Calculated properties

DD-r²SCAN predicts that a pair made of an interstitial H atom and Si substituting for Ga in gallium(III) nitride (M_tot = 1 μ_B at q = +1, M_tot = 0 μ_B at q = 0) (remark: one charge is never the lowest (negative U); the pair isn't bound at some charges; such barriers missed their lab check, and real ones can be far lower) has a classical capture barrier from the configuration-coordinate curves (electron capture at charge +1) of 0.16 eV, a Marcus capture barrier (electron capture at charge +1) of 0.16 eV and a Marcus capture barrier (hole capture at charge 0) of 0.02 eV.